Simulation summary

Within RPBE on rescaled PBEsol geometries, a freestanding [0001]-oriented nanowire, 1.05 nm in diameter, of Co (cobalt) [P6_3/mmc] (33 atoms in one repeat length) (remark: a lower magnetic state may have been missed) is found to have a density of states at the Fermi level of 0.787 states/(eV atom).

A freestanding [100]-oriented nanowire, 1.66 nm in diameter, of NiSi2 (nickel disilicide) [Fm-3m] (90-atom Ni30Si60 repeat unit) was studied in RPBE on rescaled r²SCAN geometries, where its density of states at the Fermi level equals 0.416 states/(eV atom).

N atoms dispersed at random in the lattice interstices of Cu (copper) [Fm-3m] (N_defects/N_sites = 5.8/100) was studied in r²SCAN on PBEsol geometries, where its density of states at the Fermi level equals 0.30 states/(eV atom).

A freestanding [100]-oriented nanowire, 1.21 nm in diameter, of CoSi (cobalt monosilicide) [P2_13] (48-atom Co24Si24 repeat unit) was studied in RPBE on rescaled r²SCAN geometries (remark: functionals differ widely on its moments), where its density of states at the Fermi level equals 0.550 states/(eV atom).

Within PBEsol on rescaled r²SCAN geometries, a freestanding 0.99 nm (110) film of CuAl2 (copper dialuminide) [I4/mcm] (9-layer slab, Al-terminated on both sides, outermost Al–Al interlayer spacing 1.35 Å before relaxation, ordered O adlayer on the top surface at 4.9 atoms/nm²) is found to have a density of states at the Fermi level (per atom of the conductor) of 0.387 states/(eV atom).

Within r²SCAN on PBEsol geometries, Ir65N35 (amorphous) (quenched from the melt) (remark: some light atoms bonded to each other; partly a metal with trapped N2 molecules; its elements have begun to separate, so it may depend on the cell's size; not fully relaxed; a learned potential made the glass) is found to have a density of states at the Fermi level of 0.67 states/(eV atom).

Within PBEsol + non-self-consistent spin-orbit coupling on rescaled r²SCAN geometries, a free-standing 0.75 nm thick (100) film of IrAl [Pm-3m] (5 atomic layers, both faces Al-terminated) (remark: run without spin, though it may be magnetic) is found to have a density of states at the Fermi level of 0.802 states/(eV atom).

Within RPBE on rescaled r²SCAN geometries, a freestanding 1.14 nm (100) film of Rh (rhodium) [Fm-3m] (slab of 6 atomic layers, ordered F adlayer (6.9 atoms/nm²) on the top surface) is found to have a density of states at the Fermi level (per atom of the conductor) of 1.44 states/(eV atom).

Within r²SCAN on PBEsol geometries, anti-site disordering in RhAl (rhodium aluminide) [Pm-3m] (S_LRO = 0.51, versus 1 for the ordered crystal and 0 for random site occupancy) (remark: the lattice partly rebuilt itself on relaxing; a cell changed shape, which a film might not allow; not fully relaxed) is found to have a density of states at the Fermi level of 0.46 states/(eV atom) and an energy above the perfect crystal of 0.420 eV/atom.

A freestanding [111]-oriented nanowire, 0.77 nm in diameter, of Ag (silver) [Fm-3m] (19 atoms in one repeat length) was studied in PBEsol on rescaled r²SCAN geometries, where its density of states at the Fermi level equals 0.328 states/(eV atom).

Vacancies created by randomly removing Al atoms in PtAl [P2_13] (c = 6.2/100 per lattice site, or 12% relative to Al sites only) was studied in PBEsol, where its density of states at the Fermi level equals 0.37 states/(eV atom).

Within RPBE on rescaled r²SCAN geometries, a free-standing 1.79 nm thick (100) film of Al [Fm-3m] (9 atomic layers) is found to have a density of states at the Fermi level of 0.429 states/(eV atom).

Within r²SCAN on PBEsol geometries, vacancies created by randomly removing Si atoms in YSi (yttrium monosilicide) [Cmcm] (c = 6.2/100 per lattice site, or 12% relative to Si sites only) (remark: run without spin, though such a defect may be magnetic) is found to have a density of states at the Fermi level of 0.60 states/(eV atom).

A freestanding 1.13 nm (110) film of MoSi2 (molybdenum disilicide) [I4/mmm] (slab of 5 atomic layers, ordered H adlayer (5.6 atoms/nm²) on the top surface) was studied in PBEsol on rescaled r²SCAN geometries, where its density of states at the Fermi level (per atom of the conductor) equals 0.314 states/(eV atom).

Within PBEsol on rescaled r²SCAN geometries, a freestanding [110]-oriented nanowire, 1.28 nm in diameter, of TaAs (tantalum arsenide) [I4_1md] (36-atom Ta18As18 repeat unit) (remark: partly reconstructed from the ideal cut) is found to have a density of states at the Fermi level of 0.587 states/(eV atom).

A freestanding 0.22 nm (110) film of Mo (molybdenum) [Im-3m] (1 monolayer) was studied in RPBE on rescaled r²SCAN geometries (remark: the relaxation wasn't fully converged; functionals differ widely on its moments), where its density of states at the Fermi level equals 2.21 states/(eV atom).

A freestanding [110]-oriented nanowire, 0.62 nm in diameter, of CoSi2 (cobalt disilicide) [Fm-3m] (9-atom Co3Si6 repeat unit) was studied in r2SCAN (remark: magnetic here, unlike the bulk, perhaps spuriously; functionals differ widely on its moments; another spin state competes), where its density of states at the Fermi level equals 0.411 states/(eV atom).

Within PBEsol + non-self-consistent spin-orbit coupling on rescaled r²SCAN geometries, a freestanding 0.59 nm (001) film of NbAs (niobium arsenide) [I4_1md] (4 atomic planes, different top and bottom terminations (top: Nb), ordered array of 8.3 O adatoms per nm² on the upper surface) is found to have a density of states at the Fermi level (per atom of the conductor) of 0.389 states/(eV atom).

H atoms dispersed at random in the lattice interstices of Ta (tantalum) [Im-3m] (N_defects/N_sites = 6.0/100) was studied in PBEsol, where its density of states at the Fermi level equals 1.1 states/(eV atom).

Within r²SCAN on PBEsol geometries, randomly placed Al vacancies in CuAl [C2/m] (3.0 per 100 lattice sites, or 6% of the Al sites) is found to have a density of states at the Fermi level of 0.20 states/(eV atom).

Vacancies created by randomly removing Si atoms in TiSi2 (titanium disilicide) [Fddd] (c = 2.9/100 per lattice site, or 4% relative to Si sites only) was studied in LDA on PBEsol geometries, where its density of states at the Fermi level equals 0.46 states/(eV atom).

Within LDA on PBEsol geometries, O atoms dispersed at random in the lattice interstices of W (tungsten) [Im-3m] (N_defects/N_sites = 12.0/100) (remark: not fully relaxed) is found to have a density of states at the Fermi level of 0.50 states/(eV atom).

Within r2SCAN, a freestanding 1.88 nm (0001) film of TaN (tantalum nitride) [P-6m2] (13 atomic planes thick, tantalum outermost on each side) (remark: magnetic here, unlike the bulk, perhaps spuriously; functionals differ widely on its moments; another spin state competes) is found to have a density of states at the Fermi level of 0.196 states/(eV atom).

Within r2SCAN, a free-standing 1.9 nm thick (100) film of RuSi [Pm-3m] (13 atomic layers, both faces Si-terminated) is found to have a density of states at the Fermi level of 0.393 states/(eV atom).

Within RPBE on rescaled r²SCAN geometries, a freestanding [100]-oriented nanowire, 0.98 nm in diameter, of TaP (tantalum phosphide) [I4_1md] (16-atom Ta8P8 repeat unit) is found to have a density of states at the Fermi level of 0.411 states/(eV atom).

O randomly substituted for N in Ta2N (ditantalum nitride) [P-3m1] (c = 6.1/100 per lattice site, or 18% relative to N sites only) was studied in LDA on PBEsol geometries (remark: a cell changed shape, which a film might not allow), where its density of states at the Fermi level equals 0.49 states/(eV atom).

A freestanding 0.68 nm (110) film of WSi2 (tungsten disilicide) [I4/mmm] (3 monolayers) was studied in r2SCAN, where its density of states at the Fermi level equals 0.797 states/(eV atom).

Vacancies created by randomly removing Ni atoms in Ni2Si (dinickel silicide) [Pnma] (c = 6.2/100 per lattice site, or 9% relative to Ni sites only) was studied in r²SCAN on PBEsol geometries, where its density of states at the Fermi level equals 0.42 states/(eV atom).

A freestanding 0.84 nm (001) film of NiSi (nickel monosilicide) [Pnma] (12-atomic-layer slab, Si-terminated on both sides, unrelaxed spacing of 0.59 Å to the subsurface Ni layer, ordered Cl adlayer of 5.9 atoms/nm² on the top surface) was studied in r2SCAN, where its density of states at the Fermi level (per atom of the conductor) equals 0.368 states/(eV atom).

Within LDA on PBEsol geometries, amorphous Ru80C20 (melt-quenched) (remark: not fully relaxed; a learned potential made the glass) is found to have a density of states at the Fermi level of 0.88 states/(eV atom).

Randomly placed Si atoms on Cr sites in Cr3Si [Pm-3n] (6.2 per 100 lattice sites, or 8% of the Cr sites) was studied in r²SCAN on PBEsol geometries, where its density of states at the Fermi level equals 0.68 states/(eV atom).

O atoms dispersed at random in the lattice interstices of Al3Ti (titanium trialuminide) [I4/mmm] (tetragonal D022, 12.0 defects for every 100 host lattice sites) was studied in LDA on PBEsol geometries, where its density of states at the Fermi level equals 0.48 states/(eV atom).